According to rev-vdW-DF2, AlCl₂ on the Al-terminated (110) surface of D0₂₃ ZrAl₃ has a net Bader charge on the adsorbate of -0.70 e, a work function change on adsorption (one adsorbate per 1.47 nm²) of 0.35 eV and a highest harmonic wavenumber of the adsorbate of 462 cm-1.